ZrO<sub>2</sub>:La,Si (antipolar Pbca, La = 12.5% of cations, Si = 6.25% of cations, compensating V_O = 3.12% of O sites), stress-free, one quasi-random Zr26La4Si2O62 cell by r2SCAN+rVV10 -> effective coordination number of La 7.1, mean bond length of La 2.434 Å, effective coordination number of Zr 6.4, mean bond length of Zr 2.139 Å, effective coordination number of Si 4.4, mean bond length of Si 1.692 Å
gas-phase dissociative electron attachment e⁻ + Ti(SiMe3)Cl3 → TiCl3⁻ + SiMe3 by r2SCAN-D4//ωB97X-D3(BJ) (remark: not checked against measurements) -> thermochemical threshold energy at 0 K 0.05 eV
a-InZnO (In:Zn = 2:1), O atom (neighbours Zn at 2.09 Å (which has 5 O), Zn at 2.14 Å (5 O), In at 2.22 Å (6 O), In at 2.25 Å (5 O); 2.76 Å from the defect) at an O vacancy holding one H (charge 0; as H on metal; the missing O was bonded to 3 In; nearest metals In at 2.0 Å, In at 2.0 Å, In at 2.7 Å, In at 3.4 Å and In at 3.5 Å) by HSE06 on r2SCAN geometries (remark: a learned potential made the glass; it may ionize in a larger cell; this form is never the stable one in HSE06) -> net s spin on the atom (in its PAW sphere) 0.005 electrons, net p spin on the atom (in its PAW sphere) 0.045 electrons
amorphous Ga-Zn oxide (Ga:Zn = 1:1), O atom (neighbours Ga at 1.85 Å (which has 4 O), Ga at 1.92 Å (4 O), Ga at 2.01 Å (5 O), Zn at 2.22 Å (4 O); 2.58 Å from the defect) at an O vacancy (charge +2; the missing O was bonded to 1 Ga and 3 Zn; nearest metals Ga at 2.1 Å, Zn at 2.2 Å, Zn at 2.2 Å, Zn at 2.2 Å and Ga at 3.0 Å) by DFT (r2SCAN) (remark: such values missed their lab check; a learned potential made the glass; includes a lasting rearrangement of the glass; the sign means little, as η is near 1) -> quadrupole coupling C_Q of ¹⁷O -3.12 MHz, field-gradient asymmetry η 0.86
one O2 molecule on free-standing pristine hexagonal bilayer SiO2, at the transition state for passing through by r2SCAN+rVV10 -> distance of its centre of mass from the sheet's mid-plane 1.90 Å, acute angle between the molecule's axis and the sheet's normal 0 degrees, Bader charge of the molecule -0.03 e, shortest distance from the molecule's O to the sheet's O 2.70 Å, shortest distance from the molecule's O to the sheet's Si 3.07 Å, O-O bond length in the molecule 1.225 Å
2H-molybdenum disulphide (space group No. 194), Pd<sub>Mo</sub> defect by DD-RSH-CAM (remark: a less sure level; a lower state may be missing) -> zero phonon line (electron capture at charge 0) 0.92 eV, relaxation energy (electron capture at charge 0) 0.14 eV, mean phonon energy (electron capture at charge 0) 25 meV, lower bound on the Huang Rhys factor (electron capture at charge 0) 5.5, classical barrier to nonradiative capture (electron capture at charge 0) 1.10 eV, emission peak if radiative (electron capture at charge 0) 0.78 eV
m-phase ZrO<sub>2</sub> (P21/c) with a titanium content of 18.8% of all cations, stress-free, one quasi-random Zr26Ti6O64 cell by hybrid DFT (HSE06) -> mean static permittivity (at fixed strain) 22.1, lowest principal static permittivity (at fixed strain) 17.4, middle principal static permittivity (at fixed strain) 22.7, highest principal static permittivity (at fixed strain) 26.2
Al(CH<sub>3</sub>)F* dissociation to Al(CH<sub>3</sub>)* + F* at the (211) surface of rhodium by rev-vdW-DF2 (remark: this method missed its lab check) -> activation barrier from the adsorbed reactant 0.72 eV
ring-C6 adsorbed on Si-terminated C54-TiSi2(111), ring-C6: a ring of bare carbon atoms by rev-vdW-DF2 (remark: the surface itself rearranges) -> net Bader charge on the adsorbate -4.55 e, work function change on adsorption (one adsorbate per 1.36 nm²) 0.12 eV, highest harmonic wavenumber of the adsorbate 1290 cm-1
InGaZnO<sub>4</sub> (amorphous, quench rate = 270 K/ps), O atom (bonded to 1 In, 1 Ga and 2 Zn; 3.23 Å from the defect) at interstitial H (charge +1; as a hydroxyl; nearest metals In at 2.4 Å, In at 2.6 Å, Zn at 2.8 Å, Zn at 2.8 Å and Ga at 2.8 Å) by DFT (r2SCAN) (remark: such values missed their lab check; a learned potential made the glass) -> quadrupole coupling C_Q of ¹⁷O -2.59 MHz, field-gradient asymmetry η 0.84
GaP (gallium phosphide) (space group No. 216), glide on (110) with slip vector 1/2[1-10] by PBEsol on r2SCAN geometries (remark: not checked against measurements) -> unstable stacking fault energy (relaxed only along the normal) 1722 mJ/m²
c-C(CHCH)CCCHCHCH/Mo(321) by r2SCAN+rVV10//rev-vdW-DF2 (remark: the same calculation in rev-vdW-DF2 missed its lab check) -> formation energy (against CH4(g) and H2(g)) 6.80 eV
OSG (SiCOH) with a Si-CH<sub>2</sub>-Si to Si-O-Si ratio of 1:3 (Si<sub>32</sub>C<sub>16</sub>O<sub>48</sub>H<sub>32</sub> cell), one CO molecule, at one cell's bottleneck, in a ring of 12 Si, 3 C and 9 O atoms, centred 1.73 Å from the nearest atom of the undisturbed glass, closest contact C to H 2.29 Å by r2SCAN+rVV10 (remark: not checked against measurements; the glass is a bond-switching model) -> barrier to permeation (highest point of the easiest path through the glass, relative to the free gas) 0.13 eV, barrier to diffusion (highest point of the easiest path through the glass, relative to the lowest site) 0.41 eV, zero-point correction to the barrier to permeation 0.03 eV
the gas-phase dissociative ionization e⁻ + GaHCl2 → GaCl2⁺ + H + 2 e⁻ by PBE0-D3(BJ)//ωB97X-D3(BJ) (remark: not checked against measurements) -> thermochemical threshold energy at 0 K 11.31 eV
cubic lutetium dihydride, r2SCAN structure by LAK + Boltzmann transport with a constant relaxation time (remark: the same calculation in r2SCAN missed its lab check on Hall coefficients for a constant mean free path) -> ordinary weak-field Hall coefficient at 295 K (negative if electron-like) 0.028 ×10⁻¹⁰ m³/C
HfO<sub>2</sub> (hafnia) (space group No. 14), baddeleyite structure, axes a < b < c, β = 100°, in shear on (011) along [100], other stresses relaxed by DFT (r2SCAN) -> distance between the Hf-O neighbours that the load stretches most (at 11.4% shear strain) 2.446 Å, distance between the Hf-O neighbours that the load stretches most (at 11.8% shear strain) 2.476 Å
amorphous In-Ga-Zn oxide (In:Ga:Zn = 1:3:6), O atom (bonded to 1 Ga and 3 Zn; 2.54 Å from the defect) at interstitial H (charge +1; as a hydroxyl; nearest metals Ga at 2.4 Å, Zn at 2.4 Å, Zn at 2.6 Å, Ga at 3.2 Å and Zn at 3.4 Å) by LAK on r2SCAN geometries (remark: such values missed their lab check; a learned potential made the glass; the sign means little, as η is near 1) -> quadrupole coupling C_Q of ¹⁷O 3.31 MHz
F in-diffusion saddle point for the mixed Al–Sc termination of Al<sub>3</sub>Sc(111), the most weakly bound atom of an adsorbed layer of 4.6 F atoms/nm² (4 per cell), with the others left on the surface, between its most stable site up to 2.15 Å deep and that 2.15 to 4.3 Å deep by rev-vdW-DF2 (remark: the saddle leads to a state with another adatom moved) -> distance from F to the nearest Sc 2.27 Å
gas-phase dissociation Ti(allyl)Cl3⁻ → TiCl3⁻ + allyl by ωB97M-V//ωB97X-D3(BJ) (remark: not checked against measurements) -> dissociation energy at 0 K 2.10 eV
[Ru(HO<sub>2</sub>)<sub>3</sub>(H<sub>2</sub>O)<sub>3</sub>](aq), octahedral, doublet, ligand bound by 3 O, protonated at O ×3; ligand, in any protonation state: peroxide by B3LYP-D4/C-PCM with no outer waters -> highest harmonic wavenumber 3803 cm-1
In<sub>2</sub>O<sub>3</sub> in the amorphous state, O atom (bonded to 3 In; 2.84 Å from the defect) at interstitial H (charge +1; as a hydroxyl; nearest metals In at 2.6 Å, In at 2.6 Å, In at 2.8 Å, In at 2.8 Å and In at 3.5 Å) by HSE06 on r2SCAN geometries (remark: such values missed their lab check; a learned potential made the glass) -> quadrupole coupling C_Q of ¹⁷O 4.31 MHz
CH<sub>3</sub>CH<sub>2</sub>CH<sub>2</sub>(ads) on TiN(100) with N/Ti termination by r2SCAN+rVV10//rev-vdW-DF2 (remark: the same calculation in rev-vdW-DF2 missed its lab check) -> formation energy (against CH4(g) and H2(g)) 1.83 eV
Si2ON2 (space group Cmc21), As on N's site by DD-RSH-CAM (remark: the carriers may be the host's own; a charge may not be stable; the host's gap may be too wide) -> transition level above valence band (+3/+2) 0.57 eV, transition level below conduction band (+3/+2) 7.54 eV
zincblende SiGe, H<sub>i</sub>-O<sub>i</sub> complex, an ordered alloy, charge +1, atom: O with 1 H at 0.98 Å, 1 Si at 1.73 Å and 1 Ge at 1.94 Å, part of the defect by r2SCAN ΔSCF (remark: such values missed their lab check; one k-point can split like atoms by about 0.3 eV) -> core-level O 1s binding-energy shift (relative to interstitial O at charge 0) 3.01 eV, initial-state part of the O 1s shift (relative to interstitial O at charge 0) 2.67 eV, final-state (screening) part of the O 1s shift (relative to interstitial O at charge 0) 0.34 eV